Q: What does LAK ΔSCF on r2SCAN geometries give for an In atom (neighbours O at 2.06, 2.10, 2.14, 2.17 and 2.19 Å; nearest metal Zn at 3.08 Å) in low-density a-InGaZnO4 (ρ = 4.75 g/cm³) (defect-free, quenched sample 4) (remark: not checked against measurements; a learned potential made the glass)?
A: The In 3d BE shift vs. mean In BE of the defect-free film is -0.20 eV.